Zn2HfSnN4 (space group #7) / DFT-PBEsol / cell volume per atom: 13.3 Å^3/atom
YMg9 (space group P-6m2) / DFT-r2SCAN / ρ: 2.15 g/cm³ / energy relative to competing phases: 64 meV per atom / E_coh: 1.93 eV per atom / DOS at E_F: 0.53 per eV per atom